Task: estimate the r2SCAN with HSE06 band edges result for W incorporated on the Ta sublattice in orthorhombic LaTaO4 (lanthanum tantalate) in Cmc21, no. 36 (remark: further charges may be stable; The perfect crystal gains by a distortion that a defect or a carrier set off in another calculation, so it is probably unstable at 0 K, and these numbers are for the undistorted form).
Answer: ZPL position for hole capture by a center of charge 0 3.94 eV, E_rel (h⁺ capture at q = 0) 0.94 eV, mean energy of the phonons coupled to hole capture by a centre of charge 0 84 meV, lower-bound estimate of the Huang–Rhys parameter S for hole trapping in charge state 0 11.1, crossing-point barrier for nonradiative multiphonon hole capture by the center in charge state 0 2.41 eV and PL peak position for radiative hole capture by the 0 charge state 3.00 eV

Task: estimate the r2SCAN with HSE06 band edges result for Re on Si's site in α-Si3N4 in P31c (site 6c at 0.08 0.51 0).
Answer: ZPL (e⁻ capture at q = +1) 3.48 eV, relaxation energy for electron capture in charge state +1 0.59 eV, mean phonon energy of the q → q − 1 electron-capture transition with q = +1 98 meV, lower limit of the Huang-Rhys parameter for electron capture at q = +1 6.1, classical NMP barrier (e⁻ capture, initial charge state +1) 3.52 eV and emission maximum assuming radiative electron capture by a center of charge +1 2.89 eV

Q: What does r2SCAN+rVV10 with HSE06 band edges give for interstitial Cd in MgCd3Te4 in P-43m (remark: further charges may be stable)?
A: The ZPL position for hole capture by a center of charge 0 is 1.53 eV, the E_rel (h⁺ capture at q = 0) is 0.23 eV, the mean energy of the phonons coupled to hole capture by a centre of charge 0 is 18 meV, the PL peak position for radiative hole capture by the 0 charge state is 1.30 eV and the PL FWHM (300 K, hole capture, initial charge 0) is 0.26 eV.

Q: What does r2SCAN+rVV10 with HSE06 band edges give for a vacancy on the Te sublattice in tetragonal Cu6NbTe8V in P-42m, no. 111 (4n site at (0.25, 0.25, 0.37)) (remark: further charges may be stable)?
A: The ZPL (e⁻ capture at q = +1) is 0.90 eV, the relaxation energy for electron capture in charge state +1 is 0.05 eV, the emission maximum assuming radiative electron capture by a center of charge +1 is 0.84 eV and the luminescence band width at 300 K for capture of an electron by the defect with charge +1 is 0.12 eV.

Task: estimate the r2SCAN with HSE06 band edges result for W incorporated on the Ta sublattice in monoclinic LiO8Ta3 in C2/c, no. 15 (at (0.24, 0.09, 0.75), Wyckoff 8f).
Answer: ZPL position for hole capture by a center of charge 0 4.17 eV, E_rel (h⁺ capture at q = 0) 1.05 eV, mean energy of the phonons coupled to hole capture by a centre of charge 0 83 meV, lower-bound estimate of the Huang–Rhys parameter S for hole trapping in charge state 0 12.7, crossing-point barrier for nonradiative multiphonon hole capture by the center in charge state 0 2.32 eV and PL peak position for radiative hole capture by the 0 charge state 3.12 eV

Task: estimate the r2SCAN with HSE06 band edges result for a N antisite on the Al site in beta-Al2Ca3N4.
Answer: ZPL position for hole capture by a center of charge -1 1.87 eV, E_rel (h⁺ capture at q = -1) 0.80 eV, mean energy of the phonons coupled to hole capture by a centre of charge -1 73 meV, lower-bound estimate of the Huang–Rhys parameter S for hole trapping in charge state -1 10.9, crossing-point barrier for nonradiative multiphonon hole capture by the center in charge state -1 0.36 eV and PL peak position for radiative hole capture by the -1 charge state 1.08 eV

Task: estimate the r2SCAN with HSE06 band edges result for Ni incorporated on the U sublattice in rhombohedral CdN8Na4U3 in R-3m, no. 166.
Answer: ZPL position for hole capture by a center of charge -4 1.30 eV

Q: What does r2SCAN with HSE06 band edges give for W incorporated on the Ta sublattice in wolframite indium tantalate in P2/c, no. 13?
A: The ZPL position for hole capture by a center of charge 0 is 4.16 eV, the E_rel (h⁺ capture at q = 0) is 0.85 eV, the mean energy of the phonons coupled to hole capture by a centre of charge 0 is 86 meV, the lower-bound estimate of the Huang–Rhys parameter S for hole trapping in charge state 0 is 9.9, the crossing-point barrier for nonradiative multiphonon hole capture by the center in charge state 0 is 3.21 eV and the PL peak position for radiative hole capture by the 0 charge state is 3.30 eV.

Task: estimate the r2SCAN with HSE06 band edges result for a vacancy on the O sublattice in rhombohedral Al2B2CaO7 in R-3c, no. 167 (Wyck. 6a, frac. coords. 0 0 0.25) (remark: further charges may be stable).
Answer: ZPL (e⁻ capture at q = +2) 3.30 eV and relaxation energy for electron capture in charge state +2 2.58 eV

Task: estimate the r2SCAN with HSE06 band edges result for W incorporated on the Ta sublattice in rhombohedral Na2O11Ta4 in R-3c, no. 167 (at (0, 0, 0) on the 6b Wyckoff position).
Answer: ZPL position for hole capture by a center of charge 0 4.07 eV, E_rel (h⁺ capture at q = 0) 0.86 eV, mean energy of the phonons coupled to hole capture by a centre of charge 0 92 meV, lower-bound estimate of the Huang–Rhys parameter S for hole trapping in charge state 0 9.3, crossing-point barrier for nonradiative multiphonon hole capture by the center in charge state 0 3.00 eV and PL peak position for radiative hole capture by the 0 charge state 3.21 eV

Q: What does r2SCAN with HSE06 band edges give for Co incorporated on the Li sublattice in orthorhombic LiO5TeV in P212121, no. 19 (remark: further charges may be stable)?
A: The ZPL position for hole capture by a center of charge 0 is 2.74 eV, the E_rel (h⁺ capture at q = 0) is 1.12 eV, the mean energy of the phonons coupled to hole capture by a centre of charge 0 is 59 meV, the lower-bound estimate of the Huang–Rhys parameter S for hole trapping in charge state 0 is 19.0, the crossing-point barrier for nonradiative multiphonon hole capture by the center in charge state 0 is 0.58 eV and the PL peak position for radiative hole capture by the 0 charge state is 1.61 eV.

Task: estimate the r2SCAN with HSE06 band edges result for a S self-interstitial in monoclinic Dy2OS2 in P21/c, no. 14 (remark: further charges may be stable).
Answer: ZPL position for hole capture by a center of charge -2 2.14 eV, E_rel (h⁺ capture at q = -2) 0.92 eV, mean energy of the phonons coupled to hole capture by a centre of charge -2 30 meV and PL peak position for radiative hole capture by the -2 charge state 1.22 eV

Task: estimate the DFT-HSE06 result for Ta on Ga's site in zinc-blende GaAs in F-43m.
Answer: ZPL (e⁻ capture at q = +1) 0.79 eV, relaxation energy for electron capture in charge state +1 0.11 eV, mean phonon energy of the q → q − 1 electron-capture transition with q = +1 27 meV, emission maximum assuming radiative electron capture by a center of charge +1 0.69 eV and luminescence band width at 300 K for capture of an electron by the defect with charge +1 0.19 eV

Task: estimate the r2SCAN with HSE06 band edges result for W on Ta's site in Ta2O3(TeO3)2 in P21/c (site 4e at 0.37 0.0 0.6) (remark: further charges may be stable).
Answer: ZPL position for hole capture by a center of charge -1 3.67 eV, E_rel (h⁺ capture at q = -1) 0.94 eV, mean energy of the phonons coupled to hole capture by a centre of charge -1 60 meV, crossing-point barrier for nonradiative multiphonon hole capture by the center in charge state -1 1.96 eV, PL peak position for radiative hole capture by the -1 charge state 2.72 eV and PL FWHM (300 K, hole capture, initial charge -1) 0.62 eV

Q: What does r2SCAN+rVV10 with HSE06 band edges give for a Sn self-interstitial in triclinic Sn(IO3)4 (tin(IV) iodate) in P-1, no. 2 (remark: further charges may be stable)?
A: The ZPL position for hole capture by a center of charge +3 is 2.12 eV, the E_rel (h⁺ capture at q = +3) is 0.92 eV, the mean energy of the phonons coupled to hole capture by a centre of charge +3 is 60 meV, the lower-bound estimate of the Huang–Rhys parameter S for hole trapping in charge state +3 is 15.2, the crossing-point barrier for nonradiative multiphonon hole capture by the center in charge state +3 is 0.40 eV and the PL peak position for radiative hole capture by the +3 charge state is 1.21 eV.

Task: estimate the r2SCAN with HSE06 band edges result for Sc on Sr's site in SrSc2(SeO3)4 in P-1.
Answer: ZPL (e⁻ capture at q = 0) 2.82 eV, relaxation energy for electron capture in charge state 0 1.25 eV, mean phonon energy of the q → q − 1 electron-capture transition with q = 0 59 meV, classical NMP barrier (e⁻ capture, initial charge state 0) 0.49 eV, emission maximum assuming radiative electron capture by a center of charge 0 1.57 eV and luminescence band width at 300 K for capture of an electron by the defect with charge 0 0.71 eV